V_O near the Al2O3/GaAs(001) interface (As-terminated GaAs), depth 1.8 Å into a-Al2O3 above interface 1, the upper GaAs(001) face with As termination / TASK (remark: one site in one model; shallow levels aren't counted) / stable charge with the Fermi level at the VBM of GaAs: 0.00 e / stable charge with the Fermi level at the CBM of GaAs: -2 e